Formula  System  Method  Remark  E_CBM − ε(+1/-1), each charge state in its own ground-state site [eV]
interstitial H in a-InGaZnO₄ cooled at a rate of 3 K ps⁻¹  averaged across samples  r2SCAN  a learned potential made the glass; not checked against measurements; the RPA puts such levels lower in energy; some of its traps are shallow in r2SCAN, and may ionise in a larger cell  -0.84